First-principles data

Calculations on WReSe₄ (Cm) with PBE+rVV10L (remark: doubtful: it includes the strain energy of another functional's geometry) yield an energy of formation of -0.32 eV per atom.

Calculations on Pb substituting for Al (12-fold site) in Pt3Zn3Al2 (Pm) (1 in 8) with LDA yield a density of states within about 0.4 eV of the Fermi level of 0.298 states/eV per atom.

Calculations on the (001) facet of Hf₃C₂N (Immm) (19.4-Å-thick slab) with SevenNet-0 (machine-learned potential) yield a surface energy of 3.21 J/m².

Calculations on a two-dimensional (2D) nanosheet of YOI (P4/nmm) (1-layer) with HSE06@PBE yield an ionization potential of 6.85 eV.

With LDA, we obtain for Sb (Fm-3m) a density of states within about 0.4 eV of the Fermi level of 0.709 states/eV per atom.

Calculations on a two-dimensional (2D) nanosheet of SnPtSe₄ (C2/c) (number of layers: 2) with PBE+D3(BJ) yield an ionization potential of 5.51 eV.

With PBE, we obtain for GeSnO4 (Cmmm) (remark: doubtful) a static permittivity of 14.6.

With PBEsol, we obtain for a neutral Lu interstitial in YLuTa2O8 (C2) (24-atom cell, from the pure elements) a defect formation energy of 3.12 eV.

Calculations on a (111) film of Cr (about 11 Å thick, with Fe for the outermost Cr) with PBEsol (remark: doubtful) yield a calculated band gap of 0.00 eV.

With SevenNet-l3i5 (machine-learned potential), we obtain for TiSiO₄ (Pmc2₁) a shear modulus (Hill average) of 22.68 GPa, a Young's modulus (Hill average) of 47.38 GPa, a Poisson's ratio (Hill average) of 0.045, a longitudinal speed of sound in a polycrystal of 4.912 km/s, a transverse speed of sound in a polycrystal of 3.391 km/s and an elastic Debye temperature of 407.2 K.

Calculations on Cd-site Ga (Ga_Cd) in CdMnTi₂O₆ (Pc) (1 in every 4 substituted) with PBEsol (remark: not the ground state; doubtful: the moment doesn't fit the electron count, so bands are partly filled on this k-mesh) yield a calculated widest gap near the Fermi level of 0.762 eV and a calculated gap between filled and empty levels of 0.000 eV.

With PBEsol, we obtain for a neutral Cd-on-Mg antisite in MgCdSe2 (I-42d) (32-atom cell, from the pure elements) a defect formation energy of 1.32 eV.

Calculations on HfZrTiSe₆ (Cm) with PBE+D3(BJ) yield a lattice constant a of 18.97 Å, a lattice constant b of 3.651 Å, a lattice constant c of 5.973 Å, a density of 6.355 g/cm³, a mean distance to the nearest neighbour of 2.609 Å and a β of the conventional cell of 90.09 °.

Calculations on YLuO₃ (R3c) with PBE (remark: doubtful) yield a hole mass (harmonic mean over directions) of 1.971 m_e.

Calculations on the (110) facet of B2 TiRu (10.9-Å-thick slab) with PBE yield a mean distance to the nearest neighbour of 2.612 Å, a distance between the film's outermost nuclei of 8.721 Å and a shortest distance between two atoms of 2.532 Å.

With PBEsol, we obtain for a neutral Si vacancy (next to 1 Ge and 3 Si) in Ge5Si7 (R3) (24-atom cell) a mean outward shift of the defect site's first shell of neighbours of -0.361 Å and a largest shift of a host atom of 0.395 Å.

Calculations on HfTaSe2Te2 (Pm) with PBE (remark: doubtful: it includes the strain energy of another functional's geometry) yield an energy of formation of -0.77 eV per atom.

Calculations on the (0001) facet of corundum-type In₂S₃ (5.8-Å-thick slab) with HSE06@PBE yield an ionization potential of 6.46 eV.

Calculations on AgBiO3 (R-3) with r²SCAN+D4 yield an energy of formation of -0.70 eV per atom.

Calculations on CoNiSi₂ (Pmn2₁) with rev-vdW-DF2 yield a density of states within about 0.4 eV of the Fermi level of 0.342 states/eV per atom.

With PBEsol, we obtain for Mo substituting for Hf (site 2 of 3) in HfTaCN (P1) (1 in 6) a density of states within about 0.4 eV of the Fermi level of 0.312 states/eV per atom.

With PBE0@PBE, we obtain for the (010) facet of monoclinic ZrO₂ (5.2-Å-thick slab) an electron affinity of 1.03 eV. When ZrO2 (phase not stated) is measured, the electron affinity is 2.5 eV.

Calculations on the (112̄0) facet of MgCd₂Te₃ (P3m1) (9.3-Å-thick slab) with PBE yield an electron affinity of 3.81 eV.

With r2SCAN, we obtain for the (0001) facet of Co₃Ga (P6₃/mmc) (8.1-Å-thick slab) a density of states within about 0.2 eV of the Fermi level of 0.828 states/eV per atom, a spin polarisation near the Fermi level of -56.50 % and a largest spin moment on one atom of 1.811 μB.

With PBEsol, we obtain for a neutral Co vacancy in HfCo2 (Fd-3m) (24-atom cell, Hf-rich) a defect formation energy of 1.96 eV.

With PBE, we obtain for a Rb dopant on a K site in KO₃Cl phase II (1 of 7 replaced) (remark: doubtful: it includes the strain energy of another functional's geometry) a substitution energy of 0.00 eV.

With PBE, we obtain for the (110) facet of TiTaRu₂ (P4/mmm) (8.7-Å-thick slab) a work function of 4.63 eV.

With PBE, we obtain for the (110) surface of Nb4V2C3 (C2/m) (12.0 Å film) a mean distance to the nearest neighbour of 2.085 Å, a distance between the film's outermost nuclei of 11.34 Å and a shortest distance between two atoms of 1.982 Å.

With LDA, we obtain for the (101̄1) facet of Ca₂N (R3̄m) (9.1-Å-thick slab) a density of states within about 0.2 eV of the Fermi level of 0.380 states/eV per atom.

Calculations on a two-dimensional (2D) nanosheet of GeBiSbTe₄ (R3m) (1-layer) with optB88-vdW (remark: doubtful) yield an electron affinity of 4.44 eV.

Calculations on the (010) surface of CrFeAs2 (Pmc21) (12.1 Å film) with PBEsol yield a mean distance to the nearest neighbour of 2.323 Å, a distance between the film's outermost nuclei of 10.73 Å and a shortest distance between two atoms of 2.254 Å.

Calculations on a substitutional Bi dopant (Bi_Te) in trigonal Te (P3₂21) (1 in every 27 substituted) with r2SCAN yield a lattice constant a of 4.599 Å, a lattice constant c of 5.909 Å, a mean distance from the doped site to its 2 nearest neighbours of 2.994 Å and a change in volume per atom of -0.772 %.